DFT results

Co2PtRuSi4 (cobalt platinum ruthenium silicide) [Pm, monoclinic]; SCAN (remark: doubtful: it includes the strain energy of another functional's geometry); formation energy -0.62 eV per atom